When Ba9LaAu4Bi2 (P1) (close pair) is calculated with r²SCAN, the shortest distance between the two La atoms is 3.700 Å.